[r2SCAN+rVV10] α-cristobalite SiO2(101) with 4.9 single silanols per nm², band of the antisymmetric Si-O stretch of O bonded to two Si (one mode per cell) at the reacting site after the step O-H* + SiMe3(NMe2) → O-SiMe3* + HNMe2, 1.6 nm² cell (remark: such values missed their lab check in r2SCAN+rVV10; the product may have lower forms): band position (harmonic approximation) = 1083 1/cm, ν̃_harm with H replaced by ²H = 1083 1/cm